DFT results

When In2Ga3Al2P7 (R3m) is calculated with DFT-PBEsol, the incompressibility is 79 GPa.